DFT results

LDA+U predicts that a Hg-for-Cu substitution in YCuO3 (space group Pbcm) (sublattice concentration 1/8) has a total magnetization of the cell of 1 Bohr magnetons and a highest spin moment of any atom of 0.196 Bohr magnetons. PBEsol predicts that a Zn-for-Al substitution (site 4 of 4) in InAl2P3 (space group P3m1) (sublattice concentration 1/16) (remark: doubtful: the moment doesn't fit the electron count, so bands are partly filled on this k-mesh) has a total magnetization of the cell of 0.543 Bohr magnetons and a highest spin moment of any atom of 0.054 Bohr magnetons. r2SCAN+D3(BJ)-ATM predicts that a Bi-for-Si substitution in Ti3SiO8 (space group P2/m) (sublattice concentration 1/4) has a total magnetization of the cell of 1 Bohr magnetons and a highest spin moment of any atom of 0.154 Bohr magnetons. PBEsol predicts that a Si-for-P substitution in RbAlPH (space group P63mc) (sublattice concentration 1/18) has a total magnetization of the cell of 1 Bohr magnetons and a highest spin moment of any atom of 0.317 Bohr magnetons. r2SCAN predicts that a Ta-for-Nb substitution in fergusonite gadolinium niobate (sublattice concentration 1/4) has a total magnetization of the cell of 28 Bohr magnetons and a highest spin moment of any atom of 6.750 Bohr magnetons. r2SCAN gives a Be-for-Si substitution in β-silicon nitride (sublattice concentration 1/18) (remark: doubtful: the moment doesn't fit the electron count, so bands are partly filled on this k-mesh) a total magnetization of the cell of 1.778 Bohr magnetons and a highest spin moment of any atom of 0.521 Bohr magnetons. HSE06 predicts that a Mn-for-vanadium substitution in FeV2O4 (space group Fd-3m) (sublattice concentration 1/8) has a total magnetization of the cell of 2 Bohr magnetons. r2SCAN predicts that Mo substituting for Ge in Ge2As2Te5 (space group P-3m1) (1 in 8) (remark: doubtful: the moment doesn't fit the electron count, so bands are partly filled on this k-mesh) has a total magnetization of the cell of 3.555 Bohr magnetons and a highest spin moment of any atom of 2.317 Bohr magnetons. MVS gives a neutral Nd vacancy in PbFCl-type NdSeF (periodic cell with 24 atoms) (remark: doubtful) a total magnetization of the cell of 23.54 Bohr magnetons and a highest spin moment of any atom of 3.026 Bohr magnetons. HSE06 gives Si substituting for B in AlBNP (space group P3m1) (1 in 9) (remark: doubtful) a total magnetization of the cell of 0.250 Bohr magnetons and a highest spin moment of any atom of 0.007 Bohr magnetons. PBEsol gives a N-for-O substitution in NiTeO2 (space group R-3m) (sublattice concentration 1/16) (remark: doubtful) a total magnetization of the cell of 2.086 Bohr magnetons. PBEsol gives a Ge-for-P substitution in CrVO4-type aluminum phosphate (sublattice concentration 1/8) a total magnetization of the cell of 1 Bohr magnetons and a highest spin moment of any atom of 0.245 Bohr magnetons.